Computed values

| Compound | Space group | Functional | Remark | ΔH_mix relative to BSeS (P-1) and BTeS (P-1) [meV/atom] |
|---|---|---|---|---|
| triclinic B4TeSe3S4 | P1 | r2SCAN | doubtful: it includes the strain energy of another functional's geometry | 1.803 |